DFT results

DFT-r2SCAN predicts that the S–vacancy complex in W (space group No. 223) (S in V_W at the preferred W site, CN = 8 W, vacancy cost included, S from S2(g)) (remark: not checked against measurements) has a solution energy (without zero-point energy) of 1.55 eV and a solution energy (with zero-point energy) of 1.58 eV.
harmonic transition-state theory on r2SCAN+rVV10//rev-vdW-DF2 gives the reaction MoO2Br2* → MoOBr2* + O* on Mo(110) precovered with 10.7 CO per nm² (1.12 nm² cell) (remark: the same calculation in rev-vdW-DF2 missed its lab check on clean surfaces' barriers; the saddle has no imaginary mode on a rigid slab; any barrier to entering the layer is left out; may be too fast, as any rise to the separated fragments isn't counted; further bonds break past the saddle) a log10 of the reaction probability per collision from the gas (300 °C, if the layer doesn't block it) of 0.0.
LAK on r2SCAN+rVV10 geometries predicts that Mo-site-doped 2H-MoS2 (P63/mmc) with an atomic ratio Sn/(Mo + Sn) of 4.17% (7.7×10²⁰ cm⁻³) (bulk layered host, neutral dopants in periodic supercell geometry, lattice held at undoped r2SCAN+rVV10 values, site sym. mm2, w/o SOC) (remark: not checked against measurements; another form is close in energy, and other methods may prefer it) has a shift on doping of the lowest level into which the conduction band edge splits (majority spin) of -0.386 eV, a spectral weight of the lowest level into which the conduction band edge splits (majority spin) of 9 %, a shift on doping of the second-lowest level into which the conduction band edge splits (majority spin) of -0.125 eV, a spectral weight of the second-lowest level into which the conduction band edge splits (majority spin) of 23 %, a shift on doping of the third-lowest level into which the conduction band edge splits (majority spin) of -0.058 eV and a spectral weight of the third-lowest level into which the conduction band edge splits (majority spin) of 13 %.
optB88-vdW//rev-vdW-DF2 predicts that the reaction Ir(hfac)(CO)2(g) + 9/2 H2(g) + 3/2 O2(g) → Ir(s) + CF3CHO(g) + CO2(g) + 3 CO(g) + CH4(g) + H2O(g) + 3 HF(g) (hfac: hexafluoroacetylacetonate) (remark: this method missed its lab check, putting depositions too far uphill) has an electronic reaction energy of -6.32 eV, a reaction free energy with each gas at 1 bar (200 °C) of -8.63 eV, a reaction free energy with each gas at 1 bar (300 °C) of -9.20 eV and a reaction free energy with each gas at 1 bar (400 °C) of -9.75 eV.
LAK on r2SCAN geometries gives an O atom (bonded to 2 In, 1 Ga and 1 Zn; 3.24 Å from the defect) at interstitial H (charge -1; as H on metal; nearest metals In at 1.8 Å, In at 1.9 Å, Ga at 2.9 Å, Ga at 3.0 Å and Ga at 3.1 Å) in amorphous multicomponent oxide with In, Ga and Zn cations in a mole ratio of 3:2:1 (remark: such values missed their lab check; a learned potential made the glass; usually not the lowest form at this charge; includes a lasting rearrangement of the glass) a quadrupole coupling C_Q of ¹⁷O of 1.26 MHz.
r2SCAN+rVV10 gives Y adatom on free-standing 1L 1H-MoSe2 with a V_Mo + 3V_Se defect complex of adjacent sites, cut from the upper face (at the saddle point for penetration through the sheet) a height above the sheet's mid-plane of -0.66 Å, a Bader charge of Y of 1.71 e, a Hirshfeld moment of Y of 0.23 μB, a net spin moment of 3 μB, a shortest Y-Se distance of 2.67 Å and a shortest Y-Mo distance of 3.10 Å.
HSE06 on r2SCAN geometries gives an O atom (neighbours Ga at 1.89 Å (which has 4 O), Ga at 1.91 Å (5 O), Ga at 1.98 Å (5 O), Zn at 2.12 Å (4 O); 3.74 Å from the defect) at an O vacancy (charge +2; the missing O was bonded to 2 Ga and 1 Zn; nearest metals Zn at 2.2 Å, Ga at 2.9 Å, Ga at 3.4 Å, Ga at 3.4 Å and Zn at 3.4 Å) in amorphous GaZnO_x (Ga/Zn = 2/1) (remark: such values missed their lab check; a learned potential made the glass; includes a lasting rearrangement of the glass) a quadrupole coupling C_Q of ¹⁷O of 3.80 MHz and a field-gradient asymmetry η of 0.31.
DFT-r2SCAN gives bismuth at the scandium position (Bi_Sc) in ordered Sc0.125Al0.875N (space group No. 8) (ordered alloy) a distance from the Bi atom to its nearest neighbour, N (charge +2) of 2.07 Å, a displacement of the Bi atom from the lattice site (charge +2) of 0.03 Å, a distance from the Bi atom to its nearest neighbour, N (charge 0) of 2.18 Å, a displacement of the Bi atom from the lattice site (charge 0) of 0.16 Å, a distance from the Bi atom to its nearest neighbour, N (charge -1) of 2.21 Å and a displacement of the Bi atom from the lattice site (charge -1) of 0.32 Å.
ωB97M-V//ωB97X-D3(BJ) (ωB97X-V for some structures) gives the gas-phase silylation Ni(tmeda)Cl2 + SiH2Cl2 → Ni(SiHCl2)(tmeda)Cl + HCl (tmeda: tetramethylethylenediamine) (remark: not checked against measurements) an activation enthalpy at 298 K (from separated reactants, triplet path) of 129.9 kJ/mol.
(RPA+rSE)@PBEsol//r2SCAN+rVV10 predicts that the reaction O(surface) + 2 HBr(g) → 2 Br(surface) + H2O(g) on initially clean rutile TiO2(110) with 5.2 O atoms per nm² each replaced by 2 Br atoms (1.15 nm² surface cell) (remark: not checked against measurements; a rebuilt layer, which a real surface needn't reach; rSE may overbind here; sensitive to the slab's thickness) has a mean reaction energy (from zero up to this coverage) of -0.75 eV.
r2SCAN+rVV10//rev-vdW-DF2 predicts that SiH2CH3/CoSi(100) (Co/Si termination, Cp precoverage 1.9 nm⁻²) (surface cell area 1.56 nm²) (remark: the same calculation in rev-vdW-DF2 missed its lab check on clean surfaces; the slab's lower magnetic state isn't used) has a formation energy (against CH4(g), SiH4(g) and H2(g)) of -1.25 eV.
ωB97M-V//r2SCAN+rVV10 gives Ta(NtBu)(NEt2)3 adsorbed on a free monolayer of h-BN (undissociated, 0.74 molecules/nm²) (remark: not checked against measurements) an adsorption energy (negative if bound) of -1.16 eV.
DFT-PBEsol predicts that B diffusion along the coincidence interface of Mo(001) with TiN(001) (matched at 8:9 surface cells, rotated by 45°, TiN strained by -0.7% and -0.7%) (remark: the same calculation in r2SCAN missed its lab check; an idealized interface) has an activation energy including any defect formation (along [010]) of 1.58 eV, an activation energy including any defect formation (along [-100]) of 1.58 eV, an activation energy in the easiest direction minus the bulk's of 0.34 eV and an activation energy in the easiest direction minus the bulk's, plus the segregation energy of -2.56 eV.
PBEsol on r2SCAN geometries predicts that Ni_Pt at the unstable stacking fault along the 1/6[11-2] slip path on (111) in Pt (space group No. 225) (remark: not checked against measurements) has a segregation energy (on the site nearest the fault plane, negative if bound) of 0.066 eV and a segregation energy (on the lowest site near the fault, negative if bound) of -0.018 eV.
DFT-HSE06 gives an O vacancy near the o-HfO2(100)/a-SiO2 interface (0.7 Å from interface 1 on the orthorhombic HfO2 side, site coordinated by 2 Hf) (remark: one site in one model; a lower state of another sort isn't counted; this method missed its lab check; includes rebonding) a vertical level above valence band of orthorhombic HfO2 (charge +2 to +1) of 5.88 eV, a relaxation energy after the vertical transition (charge +2 to +1) of 1.45 eV, a vertical level above valence band of orthorhombic HfO2 (charge +1 to +2) of 2.87 eV, a relaxation energy after the vertical transition (charge +1 to +2) of 1.56 eV and a mass-weighted displacement ΔQ between the charge states (+2/+1) of 5.7 amu^½ Å.
DFT-r2SCAN predicts that an extra Fe atom in amorphous HfO2 (charge +3, Fermi level at mid-gap, mean over cells' lowest sites) (remark: not checked against measurements; a learned potential made the glass; the glass settled further in some cells) has a solution energy (against bulk Fe) of 1.08 eV and a solution energy (against a free Fe atom) of -3.55 eV.